First-principles data

LDA run on polar orthorhombic (Pca21) Hf0.5Zr0.5O2 with Y on 6.25% of the cation sites and compensating vacancies on 1.56% of the O sites, (111) film at -1% biaxial strain, one quasi-random Hf15Zr15Y2O63 cell (remark: not checked against measurements) finished: lattice parameter a = 5.179 Å, lattice parameter b = 4.997 Å, lattice constant c = 5.035 Å
r2SCAN with semicore states run on In-Ga-Zn oxide (amorphous, 3:1:2 metal atomic ratio), Zn atom (bonded to 6 O at 2.07 to 2.43 Å), quenched structure 6, no defects (remark: such values missed their lab check; a learned potential made the glass) finished: ⁶⁷Zn NMR quadrupolar coupling parameter C_Q = 17.5 MHz
r2SCAN+rVV10 with HSE06 band edges run on ZnTe [F-43m], Ni on Zn's site, in the growth that favours it most, with chemical potentials relative to the elements of -0.01 eV for Ni and -0.67 eV for Zn (remark: the defect may not keep this charge in a larger cell; not checked against measurements) finished: defect formation energy ΔH_D,q (q = +1, E_F = E_V) = 0.83 eV
r2SCAN+rVV10 run on FSG dielectric (SiOF) with [F] = 7 at.% (Si₃₆F₈O₆₈), reaction Si-O + NH3 → Si-NH2 + H-O of one molecule with one Si-O bond, at one 1.61 Å bond picked for a low transition state, with the attacked Si bonded to 1 F and 3 O, and the leaving O to 2 Si at an angle of 135° to the bond, with the molecule beside it, before it reacts (remark: the glass is a bond-switching model; other bonds change too) finished: attacked-Si Bader charge = 3.26 e, Bader charge q(O) of the leaving atom = -1.64 e, Bader effective charge of the N atom originating from the molecule = -1.26 e, net atomic charge of the transferred H from Bader analysis = 0.43 e